DFT results

β-gallia (C2/m), Al–Be defect pair (Al_Ga–Be_Ga), charge 0, at a 6-fold site of Ga and a 4-fold site of Ga, C1 symmetry by HSE06 at r2SCAN's lattice -> mean Be–O distance (defect Be to 3 O neighbours) 1.619 Å, mean Al–O distance (defect Al to 4 O neighbours) 1.911 Å